At the r²SCAN level, Pd6AuZn (C2/m) shows a density of 12.43 g/cm³, an energy above competing phases of 2 meV/atom, a cohesive energy of 3.90 eV/atom and a states at Fermi level of 0.93 per eV per atom.

At the r²SCAN level, the Cu interstitial (Cu_i) in Nb3Al2C (P4_132) shows a binding energy of one added Cu atom of -3.44 eV, a volume that one added Cu atom takes up of 14.3 Å³ and a change of the cell's net moment with one Cu atom added of 0.00 μB.